Simulation summary

With GFN1-xTB (tight binding), we obtain for Bi6Te5Se (space group P3m1) a bulk modulus B0 of 73 GPa.

Calculations on orthorhombic Al₂ScLaO₆ (space group Imm2) with PBE yield a harmonic average of the effective mass of holes over crystal directions of 1.116 mₑ.

With PBE+D2, we obtain for trigonal Mn₂CaSe₃ (space group P3̄m1) (remark: not the ground state) a magnetization M of 1.63 Bohr magnetons per atom.

With r2SCAN, we obtain for orthorhombic NbHf₂VC₄ (space group Pmmm) (under biaxial strain of -3% in the (001) plane, other dimensions fixed) an average nearest-neighbour interatomic distance of 2.172 angstrom, a d_min(V–first shell) of 2.172 angstrom and a maximum distance from V to its first-shell neighbors of 2.175 angstrom.